Simulation summary

Hf2Se [P63/mmc, No. 194] by DFT-r2SCAN -> enthalpy of formation -0.93 eV/atom
MgZn2BeO4 [I-42m, No. 121] by DFT-r2SCAN -> ρ 4.58 g/cc, energy relative to competing phases 76 meV/atom, cohesive energy (E_coh) 4.71 eV/atom